Formula; System; Functional; Remark; Result
amorphous In-Zn mixed oxide with a molar In-to-Zn ratio of 1:3; "O atom (bonded to 2 In and 2 Zn; 3.97 Å from the defect) at interstitial H (charge -1; as a hydroxyl; nearest metals Zn at 2.4 Å, In at 2.5 Å, Zn at 2.6 Å, In at 2.6 Å and Zn at 2.8 Å)"; r²SCAN; "such values missed their lab check; a learned potential made the glass; metals trap two of the electrons, and in HSE06 such forms are almost never as stable as charge +1; includes a lasting rearrangement of the glass"; "quadrupole coupling C_Q of ¹⁷O 2.92 MHz; field-gradient asymmetry η 0.68"
non-crystalline InGaZnO4; "O atom (bonded to 1 Ga and 2 Zn; 3.42 Å from the defect) at interstitial H (charge -1; as H on metal; nearest metals Zn at 1.7 Å, Ga at 1.7 Å, Zn at 2.7 Å, Ga at 3.2 Å and Ga at 3.2 Å)"; LAK on r2SCAN geometries; "such values missed their lab check; a learned potential made the glass; usually not the lowest form at this charge"; quadrupole coupling C_Q of ¹⁷O 5.03 MHz
amorphous Ga-Zn oxide (Ga:Zn = 1:1); "O atom (bonded to 2 Ga and 1 Zn; 1.71 Å from the defect) at interstitial H (charge +1; as a hydroxyl; nearest metals Ga at 2.2 Å, Zn at 2.4 Å, Zn at 2.5 Å, Zn at 2.6 Å and Ga at 2.7 Å)"; LAK on r2SCAN geometries; "such values missed their lab check; a learned potential made the glass"; quadrupole coupling C_Q of ¹⁷O 4.00 MHz
amorphous Ga-Zn mixed oxide with a molar Ga-to-Zn ratio of 2:1; "O atom (bonded to 2 Ga and 2 Zn; to 2 Ga and 1 Zn without the defect; 2.49 Å from the defect) at an O vacancy (charge 0; the missing O was bonded to 2 Ga and 2 Zn; nearest metals Ga at 1.4 Å, Ga at 1.6 Å, Zn at 2.1 Å, Zn at 2.6 Å and Ga at 3.4 Å)"; LAK on r2SCAN geometries; "such values missed their lab check; a learned potential made the glass; the sign means little, as η is near 1"; quadrupole coupling C_Q of ¹⁷O 3.89 MHz
In-Ga-Zn oxide (amorphous, 3:1:2 metal atomic ratio); "O atom (bonded to 1 In and 2 Ga; 3.09 Å from the defect) at interstitial H (charge -1; as H on metal; nearest metals In at 1.7 Å, In at 3.1 Å, In at 3.3 Å, Ga at 3.6 Å and Zn at 3.7 Å)"; LAK on r2SCAN geometries; "such values missed their lab check; a learned potential made the glass; usually not the lowest form at this charge"; quadrupole coupling C_Q of ¹⁷O 4.80 MHz
In-Ga-Zn oxide (amorphous, 4:1:1 metal atomic ratio); "O atom (bonded to 3 In and 1 Zn; 3.94 Å from the defect) at an O vacancy holding two H (charge 0; as two H on metals; the missing O was bonded to 4 In; nearest metals In at 2.2 Å, In at 2.2 Å, In at 2.2 Å, In at 2.3 Å and In at 3.7 Å)"; HSE06 on r2SCAN geometries; "such values missed their lab check; a learned potential made the glass; includes a lasting rearrangement of the glass"; quadrupole coupling C_Q of ¹⁷O -2.64 MHz
In-Ga-Zn oxide (amorphous, 2:1:2 metal atomic ratio); "O atom (bonded to 2 In and 1 Ga; 2.67 Å from the defect) at interstitial H (charge +1; as a hydroxyl; nearest metals In at 2.6 Å, In at 2.7 Å, Zn at 2.7 Å, Zn at 2.8 Å and Zn at 3.0 Å)"; LAK on r2SCAN geometries; "such values missed their lab check; a learned potential made the glass"; quadrupole coupling C_Q of ¹⁷O 5.42 MHz
amorphous In-Ga mixed oxide with a molar In-to-Ga ratio of 2:1; "O atom (bonded to 3 In; 3.61 Å from the defect) at an O vacancy holding one H (charge +1; as H on metal; the missing O was bonded to 1 In and 2 Ga; nearest metals Ga at 2.1 Å, Ga at 2.5 Å, In at 3.1 Å, Ga at 3.2 Å and Ga at 3.6 Å)"; r²SCAN; "such values missed their lab check; a learned potential made the glass"; "quadrupole coupling C_Q of ¹⁷O 4.32 MHz; field-gradient asymmetry η 0.62"
In-Ga-Zn oxide (amorphous, 2:2:1 metal atomic ratio); "O atom (bonded to 2 Ga and 1 Zn; 3.72 Å from the defect) at interstitial H (charge +1; as a hydroxyl; nearest metals Zn at 2.5 Å, Zn at 2.6 Å, Ga at 2.7 Å, In at 2.7 Å and In at 2.9 Å)"; LAK on r2SCAN geometries; "such values missed their lab check; a learned potential made the glass"; quadrupole coupling C_Q of ¹⁷O 3.49 MHz
non-crystalline Ga2O3; "O atom (bonded to 3 Ga; 3.16 Å from the defect) at an O vacancy holding one H (charge +1; as H on metal; the missing O was bonded to 3 Ga; nearest metals Ga at 1.8 Å, Ga at 1.8 Å, Ga at 2.6 Å, Ga at 3.1 Å and Ga at 3.4 Å)"; HSE06 on r2SCAN geometries; "such values missed their lab check; a learned potential made the glass"; quadrupole coupling C_Q of ¹⁷O 6.92 MHz
amorphous In-Zn mixed oxide with a molar In-to-Zn ratio of 1:5; "O atom (bonded to 1 In and 3 Zn; 3.94 Å from the defect) at an O vacancy (charge 0; the missing O was bonded to 3 In; nearest metals In at 1.8 Å, In at 1.9 Å, In at 2.3 Å, Zn at 3.1 Å and Zn at 3.2 Å)"; HSE06 on r2SCAN geometries; "such values missed their lab check; a learned potential made the glass"; quadrupole coupling C_Q of ¹⁷O -2.82 MHz
amorphous In-Zn oxide (In:Zn = 5:1); "O atom (neighbours Zn at 2.01 Å (which has 5 O), In at 2.17 Å (5 O), In at 2.23 Å (6 O), In at 2.31 Å (6 O); 3.99 Å from the defect) at interstitial H (charge -1; as H on metal; nearest metals In at 2.0 Å, In at 2.0 Å, In at 2.7 Å, In at 3.1 Å and In at 3.2 Å)"; r²SCAN; "such values missed their lab check; a learned potential made the glass; usually not the lowest form at this charge; includes a lasting rearrangement of the glass"; "quadrupole coupling C_Q of ¹⁷O -2.60 MHz; field-gradient asymmetry η 0.77"
In-Ga-Zn oxide (amorphous, 5:1:6 metal atomic ratio); "O atom (bonded to 3 In and 1 Ga; 3.83 Å from the defect) at an O vacancy (charge 0; the missing O was bonded to 2 In and 2 Zn; nearest metals In at 1.4 Å, Zn at 2.2 Å, Zn at 2.6 Å, Zn at 2.6 Å and In at 2.7 Å)"; LAK on r2SCAN geometries; "such values missed their lab check; a learned potential made the glass; the sign means little, as η is near 1"; quadrupole coupling C_Q of ¹⁷O 1.74 MHz
In-Ga-Zn oxide (amorphous, 1:3:2 metal atomic ratio); "O atom (bonded to 1 Ga and 2 Zn; 2.74 Å from the defect) at interstitial H (charge -1; as H on metal; nearest metals Ga at 1.6 Å, Zn at 2.0 Å, Ga at 2.6 Å, Ga at 2.9 Å and Ga at 3.0 Å)"; r²SCAN; "such values missed their lab check; a learned potential made the glass; usually not the lowest form at this charge"; "quadrupole coupling C_Q of ¹⁷O 4.59 MHz; field-gradient asymmetry η 0.67"
amorphous In-Ga-Zn oxide (In:Ga:Zn = 4:2:3); "O atom (bonded to 3 In and 1 Ga; 3.40 Å from the defect) at an O vacancy holding one H (charge -1; as H on metal; the missing O was bonded to 1 In, 1 Ga and 2 Zn; nearest metals In at 1.4 Å, In at 2.1 Å, In at 2.1 Å, Zn at 3.0 Å and Ga at 3.4 Å)"; HSE06 on r2SCAN geometries; "such values missed their lab check; a learned potential made the glass; metals trap two of the electrons, and in HSE06 such forms are almost never as stable as charge +1; the sign means little, as η is near 1"; quadrupole coupling C_Q of ¹⁷O -1.50 MHz
In-Ga-Zn oxide (amorphous, 3:1:1 metal atomic ratio); O atom (bonded to 4 In at 2.14 to 2.20 Å), melt-quench model no. 2, without defects; r2SCAN with semicore states; "such values missed their lab check; a learned potential made the glass; the sign means little, as η is near 1"; quadrupole coupling C_Q of ¹⁷O -1.81 MHz
amorphous Ga-Zn mixed oxide with a molar Ga-to-Zn ratio of 5:1; O atom (bonded to 2 Ga and 1 Zn at 1.86 to 1.92 Å), melt-quench model no. 2, without defects; r²SCAN; "such values missed their lab check; a learned potential made the glass"; "quadrupole coupling C_Q of ¹⁷O 4.85 MHz; field-gradient asymmetry η 0.44"
amorphous In-Zn mixed oxide with a molar In-to-Zn ratio of 2:1; "O atom (bonded to 4 In; 3.76 Å from the defect) at interstitial H (charge -1; as H on metal; nearest metals Zn at 1.6 Å, Zn at 1.7 Å, In at 3.0 Å, Zn at 3.3 Å and In at 3.4 Å)"; r²SCAN; "such values missed their lab check; a learned potential made the glass; usually not the lowest form at this charge"; "quadrupole coupling C_Q of ¹⁷O -1.37 MHz; field-gradient asymmetry η 0.67"
In-Ga-Zn oxide (amorphous, 1:4:1 metal atomic ratio); "O atom (bonded to 3 Ga; to 3 Ga and 1 Zn without the defect; 3.98 Å from the defect) at an O vacancy holding one H (charge -1; as H on metal; the missing O was bonded to 3 Ga; nearest metals Ga at 1.8 Å, Ga at 2.0 Å, Ga at 2.3 Å, In at 2.8 Å and Ga at 2.9 Å)"; r²SCAN; "such values missed their lab check; a learned potential made the glass; metals trap two of the electrons, and in HSE06 such forms are almost never as stable as charge +1; includes a lasting rearrangement of the glass"; "quadrupole coupling C_Q of ¹⁷O 3.23 MHz; field-gradient asymmetry η 0.12"
amorphous In-Ga mixed oxide with a molar In-to-Ga ratio of 3:1; O atom (bonded to 1 In and 2 Ga at 1.85 to 2.03 Å), melt-quench model no. 4, without defects; r²SCAN; "such values missed their lab check; a learned potential made the glass"; "quadrupole coupling C_Q of ¹⁷O 6.15 MHz; field-gradient asymmetry η 0.44"
amorphous Ga-Zn mixed oxide with a molar Ga-to-Zn ratio of 1:5; "O atom (bonded to 4 Zn; 2.92 Å from the defect) at an O vacancy holding one H (charge -1; as H on metal; the missing O was bonded to 4 Zn; nearest metals Zn at 1.4 Å, Zn at 1.6 Å, Zn at 1.8 Å, Zn at 2.2 Å and Zn at 3.6 Å)"; r²SCAN; "such values missed their lab check; a learned potential made the glass; metals trap two of the electrons, and in HSE06 such forms are almost never as stable as charge +1"; "quadrupole coupling C_Q of ¹⁷O -1.87 MHz; field-gradient asymmetry η 0.51"
In-Ga-Zn oxide (amorphous, 2:1:1 metal atomic ratio); "O atom (neighbours Ga at 1.86 Å (which has 4 O), Ga at 1.90 Å (4 O), In at 2.26 Å (6 O); 2.5 Å from the defect) at interstitial H (charge -1; as H on metal; nearest metals Ga at 1.7 Å, Ga at 1.7 Å, Ga at 2.8 Å, Ga at 3.1 Å and Zn at 3.3 Å)"; LAK on r2SCAN geometries; "such values missed their lab check; a learned potential made the glass; usually not the lowest form at this charge"; "quadrupole coupling C_Q of ¹⁷O 4.40 MHz; field-gradient asymmetry η 0.32"
In-Ga-Zn oxide (amorphous, 1:1:2 metal atomic ratio); O atom (bonded to 1 In, 1 Ga and 2 Zn at 1.89 to 2.16 Å), melt-quench model no. 5, without defects; r2SCAN with semicore states; "such values missed their lab check; a learned potential made the glass"; quadrupole coupling C_Q of ¹⁷O -2.46 MHz
In-Ga-Zn oxide (amorphous, 10:1:1 metal atomic ratio); "O atom (bonded to 3 In and 1 Zn; 3.33 Å from the defect) at interstitial H (charge -1; as H on metal; nearest metals In at 1.9 Å, In at 2.3 Å, In at 2.9 Å, Ga at 3.1 Å and Ga at 3.4 Å)"; r²SCAN; "such values missed their lab check; a learned potential made the glass; usually not the lowest form at this charge"; "quadrupole coupling C_Q of ¹⁷O -0.77 MHz; field-gradient asymmetry η 0.15"